Computed values

Formula; Space group; Functional; Bulk modulus B0 [GPa]
TaNb2MoAs8; Pm; PET-OMat-S (machine-learned potential); 116
PdNi2Sn; P4/mmm; DFT (PBEsol); 185
GaPt4SnY4; No. 83; PET-OMAD-S (machine-learned potential); 104
Ge3Mn6Si; No. 160; PET-OMat-S (machine-learned potential); 114
CsF6HgSc; No. 149; DFT (PBEsol); 26
TiNb3CN3; R3m; PET-MAD-S 1.6 (machine-learned potential); 252
Au5Cu8Pd; No. 65; SevenNet-0 (machine-learned potential); 136
Ag2Sn3SiAs6; P1; DFT (PBEsol); 59
Pb4Zn3SnSe4Te4; C2/m; MACE-MPA-0 (machine-learned potential); 26
Al2CS; No. 122; PET-OMat-S+D3(BJ) (machine-learned potential); 118
Hf2IrPd; No. 12; SevenNet-0 (machine-learned potential); 139
NiPt3Si4; No. 6; DFT (PBEsol); 194